First-principles data

crystal; space group; method; electronic DOS in a window of about ±0.2 eV centered on the Fermi energy [states/eV per atom]
Ti4AlSiC2; P-6m2, #187; DFT-LDA; 0.401